Calculated properties

1. α-quartz SiO2 (P3_221), Ge–B complex (Ge_Si–B_Si), charge -1, atom: B with 4 O at 1.47 to 1.49 Å, part of the defect: HSE06 ΔSCF on r²SCAN geometries (remark: such values missed their lab check, which had only other elements) core-level B 1s binding-energy shift (relative to B on Si's site at charge -1) -0.06 eV
2. HfAl2O5 in non-crystalline form, from 5 simulation cells, each containing 112 atoms: PBE0-D3(BJ) on r²SCAN+rVV10 geometries (remark: a learned potential made the glass) calculated median gap at Γ with tail states 6.43 eV
3. amorphous InGaZnO4 cooled from the melt at 270 K/ps, O atom (neighbours Ga at 1.78 Å (which has 3 O), Ga at 1.90 Å (4 O), In at 2.26 Å (5 O); 2.83 Å from the defect) at an O vacancy (charge +2; the missing O was bonded to 1 In, 1 Ga and 2 Zn; nearest metals In at 2.2 Å, Ga at 2.4 Å, Zn at 2.4 Å, Zn at 2.5 Å and In at 3.6 Å): DFT-r2SCAN (remark: not checked against measurements; a learned potential made the glass; without the cell's charged background, about 0.2 eV higher per unit of positive charge; with the core hole its sign may differ) initial-state O 1s binding-energy shift (relative to its element's mean in the defect-free film) 1.04 eV, initial-state O 1s binding-energy shift (relative to the same atom without the defect) 0.64 eV
4. third transition state in the aqueous cleavage of the Si-H bond of Si(SiH3)(OH)2-H (a cluster model of silicon) by F⁻, 3 further explicit waters, etchant at 1 mol/L, associative path; at this point: H transfer: B3LYP-D4/C-PCM Si-H distance (bond to the leaving group) 4.184 Å, magnitude of the imaginary frequency 282 cm-1
5. bare monoclinic WO3(001) substrate, ordered monolayer of the phosphonic acid C8H19O3P (R-PO(OH)2 → RPO3H* + H*, R = octyl, H* on a surface anion), 2-molecule cell, 3.69 molecules/nm²: r²SCAN+rVV10 on rev-vdW-DF2 geometries (remark: not checked against measurements; protons moved, so the layer isn't quite the equation's product) reaction energy per molecule (from the uncoated surface and the gas, negative if favourable) -2.62 eV
6. CO adsorbed on the Mo (321) facet: RPBE//rev-vdW-DF2 (remark: the same calculation in rev-vdW-DF2 missed its lab check) adsorption energy (negative if bound) -1.59 eV, formation energy (against CH4(g), H2O(g) and H2(g)) 1.13 eV
7. ligand redistribution MoCl4(g) + Si2H6(g) → MoHCl3(g) + SiH3SiH2Cl(g): ωB97X-D3(BJ) activation entropy at 298 K and 1 bar (from separated reactants, triplet path) -154.4 J/(mol K), zero-point contribution to the activation enthalpy (from separated reactants, triplet path) 5.6 kJ/mol
8. BN (F-43m), Ti hopping between interstitial positions, path: the lowest for long-range travel, charge +2: DFT-r2SCAN (remark: a rival form or path lies close; not checked against measurements) lowest principal value of the saddle's elastic dipole less the ground state's orientation average (positive if it expands the crystal) -14.7 eV, middle principal value of the saddle's elastic dipole less the ground state's orientation average (positive if it expands the crystal) 2.8 eV, highest principal value of the saddle's elastic dipole less the ground state's orientation average (positive if it expands the crystal) 13.8 eV
9. ZnO, O-site C (C_O), charge +1, spin 3/2, about C3v symmetry, nucleus: O with 4 Zn at 1.94 to 1.99 Å, 3.22 Å from the atom with the most spin, mean of 3 alike: DFT-HSE06 (remark: this charge is never the stable one) isotropic ¹⁷O hyperfine coupling a -4.14 MHz, axial ¹⁷O hyperfine coupling b (A∥ = a + 2b) -2.75 MHz, quadrupole coupling eQVzz/h of ¹⁷O -0.54 MHz, field-gradient asymmetry η 0.86, net spin on the atom (in its Voronoi cell) 0.043 electrons, net s spin on the atom (in its PAW sphere) 0.002 electrons
10. aqueous conversion of [ReOF5(H2O)] (pentagonal bipyramidal, singlet) to [ReOF5] (octahedral, singlet), equation balanced using liquid H2O: r²SCAN-D4/SMD//B3LYP-D4 with no outer waters (remark: not checked against measurements) standard Gibbs energy change at 25 °C -5.4 kJ/mol
11. amorphous Ga-Zn-O with Ga:Zn = 5:1, Ga atom (neighbours O at 1.81, 1.84 and 1.85 Å; H at 1.59 Å; nearest metal Ga at 3.06 Å; 1.59 Å from the defect) at an O vacancy holding one H (charge 0; as H on metal; the missing O was bonded to 3 Ga and 1 Zn; nearest metals Ga at 1.6 Å, Ga at 1.9 Å, Ga at 2.3 Å, Zn at 2.7 Å and Ga at 3.4 Å): LAK on r²SCAN geometries (remark: not checked against measurements; a learned potential made the glass; the isotropic part lacks core polarization; this form is never the stable one in HSE06) isotropic ⁶⁹Ga hyperfine coupling 481 MHz, principal ⁶⁹Ga hyperfine value (smallest in size) 459 MHz, principal ⁶⁹Ga hyperfine value (middle in size) 459 MHz, principal ⁶⁹Ga hyperfine value (largest in size) 525 MHz
12. second transition state in the aqueous cleavage of the Si-N bond of SiH(NH2)2-NHSiH3 (a cluster model of hydrogen-rich nitride or polysilazane) by F⁻, 3 further explicit waters, etchant at 1 mol/L, associative path; at this point: H transfer: B3LYP-D4/C-PCM Si-N distance (bond to the leaving group) 1.967 Å, magnitude of the imaginary frequency 1045 cm-1
13. electron-induced dipolar dissociation of gaseous SO2F into O⁻ and SOF⁺: PBE0-D3(BJ)//ωB97X-D3(BJ) (remark: not checked against measurements) thermochemical threshold energy at 0 K 12.28 eV
14. fcc Al(111) with one adsorbed C atom per cell, 111 Å² surface cell: r²SCAN + Boltzmann transport (remark: this method missed its lab check) diffuseness 1 - p of electron scattering (share of drift momentum lost, 0 if specular) 0.673, added resistivity times thickness per surface of a thick film 6.37 μΩ cm nm, diffuse-scattering cross-section per defect 21.7 Å², rise in resistivity times thickness over the clean surface's, scaled to one defect per nm² 2.06 μΩ cm nm
15. bare Cu(111) surface relative to amorphous Ta2O5 with 4.7 OH nm⁻², initial uptake of HfCl4 with no inhibitor, precursor pressure at the surface 10 Pa: transition-state theory on rev-vdW-DF2//r²SCAN+rVV10 (no better than guessing on published processes) (remark: this method missed its lab check on sticking probabilities; first steps on ideal surfaces, not a film's selectivity; one patch of a glass that a learned potential made; the limits are for a further step that takes 1 s or no time; the slab has a lower form; this approach missed its lab check on selectivity; uptake on Ta2O5 may be too high) lower limit of log10 of the uptake rate on Cu(111) over that on Ta2O5 (150 °C) -8.8, lower limit of log10 of the uptake rate on Cu(111) over that on Ta2O5 (250 °C) -10.2, lower limit of log10 of the uptake rate on Cu(111) over that on Ta2O5 (350 °C) -11.1, upper limit of log10 of the uptake rate on Cu(111) over that on Ta2O5 (150 °C) 0.0, upper limit of log10 of the uptake rate on Cu(111) over that on Ta2O5 (250 °C) 0.0, upper limit of log10 of the uptake rate on Cu(111) over that on Ta2O5 (350 °C) -0.1
16. Ta (Im-3m), Ge on Ta's site at the 1/2⟨111⟩ edge dislocation, Burgers vector 1/2⟨111⟩, line along ⟨112⟩, glide plane (110), one defect per 8.0 Å of line: DFT-PBEsol distance from Ge to its nearest atom (at the core) 2.57 Å, Löwdin charge of Ge (at the core) -0.41 e, distance of its best site from the core's centre 0.8 Å, excess Voronoi volume of its best site in the clean core -2.7 %
17. TiTaN2 (I41/amd), W on Ta's site, an ordered alloy: RPBE on r²SCAN geometries (remark: not checked against measurements) solution energy (against bulk W and bulk Ta) 2.08 eV
18. cobalt–copper neutral-atom pair in isolation, lowest-lying state found, central collision (b = 0), energy in the centre-of-mass frame: scalar-relativistic PBE0 (remark: not checked against measurements) distance of closest approach (at 1 eV) 1.729 Å, distance of closest approach (at 3 eV) 1.618 Å, distance of closest approach (at 10 eV) 1.424 Å, distance of closest approach (at 30 eV) 1.199 Å, distance of closest approach (at 100 eV) 0.954 Å, distance of closest approach (at 300 eV) 0.735 Å
19. interstitial H in non-crystalline In-Zn oxide of metal ratio In:Zn = 1:5, charge -1 (hydroxyl), O–Zn bond lengths 2.01, 2.10 and 2.11 Å, H to next O 2.19 Å: DFT-r2SCAN (remark: a learned potential made the glass; this method's wavenumbers just missed their lab check) harmonic O-H stretch wavenumber 3595 cm-1, O-H bond length 0.974 Å, Bader charge of H 0.58 e
20. reaction TiCl(OH)3(g) + e⁻ → TiCl(OH)2(g) + OH⁺(g) + 2e⁻: ωB97M-V//ωB97X-D3(BJ) (remark: not checked against measurements) thermochemical threshold energy at 0 K 17.25 eV
21. gas-phase ion-pair formation e⁻ + AlMe3(C2H4) → AlMe3⁻ + C2H4⁺ + e⁻: CCSD(T)//ωB97X-D3(BJ) (remark: not checked against measurements) thermochemical threshold energy at 0 K 10.78 eV
22. tetragonal (P42/nmc) ZrO2 with Cd on 6.25% of the cation sites and compensating vacancies on 3.12% of the O sites, stress-free, one quasi-random Zr30Cd2O62 cell: DFT-PBEsol (remark: not checked against measurements) mean optical permittivity 5.51
23. PhSH adsorbed on hydroxylated α-Al2O3(0001), with 15.3 bridging OH per nm², molecular adsorbate, areal density 0.73 nm⁻²: ωB97M-V//r²SCAN+rVV10 (remark: not checked against measurements) adsorption energy (negative if bound) -0.82 eV
24. a-HfO2 (6.7 OH/nm²), reaction O-H* + BuCHCH2 → O-(BuCHCH2·H)* (BuCHCH2 = 1-hexene), cell footprint 1.19 nm², gas pressure set to 10 Pa: transition-state theory on rev-vdW-DF2//r²SCAN+rVV10 (remark: this method missed its lab check on sticking probabilities; one patch of a glass that a learned potential made) Arrhenius activation energy of the reaction from the adsorbed state (250 °C) 1.46 eV, log10 of the rate constant of the reaction from the adsorbed state in s⁻¹ (250 °C) -3.9, log10 of the forward rate per site in s⁻¹, ignoring the reverse reaction (250 °C) -10.5